{"formula": "CaMg5Zn2", "sg": "Immm", "xc": "LDA", "average DOS within approximately ±0.4 eV of the Fermi level [states/eV per atom]": 0.372}
{"formula": "Sr2Pd3ZnAlGa3", "sg": "Cm", "xc": "HSE06", "average DOS within approximately ±0.4 eV of the Fermi level [states/eV per atom]": 0.437, "mixing energy relative to Sr2Pd3ZnGa4 and Sr2Pd3ZnAl4 in the P-4m2 structure [meV per atom]": -1.006}
{"formula": "MoRuAl", "sg": "I4mm", "case": "Hg-on-Al substitution (Hg_Al), substitution level 1/9", "xc": "r2SCAN", "average DOS within approximately ±0.4 eV of the Fermi level [states/eV per atom]": 0.519}
{"formula": "Chevrel-phase YMo6Se8", "case": "neutral Mo-on-Se antisite defect (Mo_Se) (next to 4 Mo), 30-site supercell", "xc": "r2SCAN", "average DOS within approximately ±0.4 eV of the Fermi level [states/eV per atom]": 0.102}
{"formula": "TaSiGe", "sg": "P3112", "xc": "mBEEF", "average DOS within approximately ±0.4 eV of the Fermi level [states/eV per atom]": 0.301, "mixing energy relative to TaSi2 and TaGe2 in the P6422 structure [meV per atom]": 26.88}
{"formula": "Sr4Zn3Ga", "sg": "Pmm2", "xc": "PBEsol", "average DOS within approximately ±0.4 eV of the Fermi level [states/eV per atom]": 0.835}
{"formula": "Ti3Pt2PdZn2Al", "sg": "Amm2", "case": "neutral Pt-on-Zn antisite defect (Pt_Zn), 27-site supercell", "xc": "BEEF-vdW", "average DOS within approximately ±0.4 eV of the Fermi level [states/eV per atom]": 0.752}
{"formula": "Pt5SSe9", "sg": "P3m1", "case": "neutral Se vacancy (V_Se) (site 1 of 9), 45-site supercell", "xc": "r2SCAN+D3(BJ)", "average DOS within approximately ±0.4 eV of the Fermi level [states/eV per atom]": 0.228}
{"formula": "TaW4N5", "sg": "Cm", "case": "neutral O interstitial (O_i), 30-site supercell", "xc": "HSE06", "average DOS within approximately ±0.4 eV of the Fermi level [states/eV per atom]": 0.294}
{"formula": "ScHf3Al8", "sg": "Cm", "case": "Ga substituting for Al (site 2 of 4), 1 in 24", "xc": "PBEsol", "average DOS within approximately ±0.4 eV of the Fermi level [states/eV per atom]": 0.369}
{"formula": "Mg3Zn8Sn", "sg": "P3m1", "xc": "r2SCAN", "average DOS within approximately ±0.4 eV of the Fermi level [states/eV per atom]": 0.269}
{"formula": "gamma-pentaniobium trisilicide", "case": "K-on-Nb substitution (K_Nb) (8-fold site), substitution level 1/20", "xc": "HSE06", "average DOS within approximately ±0.4 eV of the Fermi level [states/eV per atom]": 0.485}
{"formula": "Ca3TaNb3N8", "sg": "R-3m", "case": "P-on-N substitution (P_N) (3-fold site), x_P = 12.5%", "xc": "HSE06", "average DOS within approximately ±0.4 eV of the Fermi level [states/eV per atom]": 0.196}
{"formula": "CaLaPt4Sn2", "sg": "P-6m2", "case": "In-on-Sn substitution (In_Sn), substitution level 1/8", "xc": "r2SCAN+SOC", "average DOS within approximately ±0.4 eV of the Fermi level [states/eV per atom]": 0.479}
{"formula": "FeNb2S6", "case": "sheet", "xc": "r2SCAN+rVV10", "average DOS within approximately ±0.4 eV of the Fermi level [states/eV per atom]": 0.195, "spin polarization near EF [%]": -18.44, "maximum local spin moment [μ_B]": 2.518}
{"formula": "La3TiPd12", "sg": "P4/mmm", "case": "Sr substituting for La (site 1 of 2), 1 in 6", "xc": "WC", "average DOS within approximately ±0.4 eV of the Fermi level [states/eV per atom]": 0.366}
{"formula": "CaPtPdIn", "sg": "F-43m", "xc": "OFR2", "average DOS within approximately ±0.4 eV of the Fermi level [states/eV per atom]": 0.453}
{"formula": "WMo2Al", "sg": "P42/mmc", "case": "Re substituting for W, 1 in 8", "xc": "r2SCAN", "average DOS within approximately ±0.4 eV of the Fermi level [states/eV per atom]": 0.426}
{"formula": "γ′-Pt3Al", "xc": "r2SCAN-L", "average DOS within approximately ±0.4 eV of the Fermi level [states/eV per atom]": 0.619}
{"formula": "YSc2InN", "sg": "P2/m", "xc": "HSE06", "average DOS within approximately ±0.4 eV of the Fermi level [states/eV per atom]": 0.402}
{"formula": "Ge9Si2C", "sg": "P3m1", "xc": "r2SCAN+rVV10", "average DOS within approximately ±0.4 eV of the Fermi level [states/eV per atom]": 0.079}
{"formula": "AgSbH4F2", "sg": "I4/mmm", "xc": "r2SCAN", "average DOS within approximately ±0.4 eV of the Fermi level [states/eV per atom]": 0.076}
{"formula": "Fe2PdPtTe8", "sg": "C2/m", "xc": "r2SCAN", "average DOS within approximately ±0.4 eV of the Fermi level [states/eV per atom]": 0.457, "spin polarization near EF [%]": -24.54, "maximum local spin moment [μ_B]": 1.374}
{"formula": "Li10ZnAgCu2", "sg": "C2", "xc": "optPBE-vdW", "average DOS within approximately ±0.4 eV of the Fermi level [states/eV per atom]": 0.363}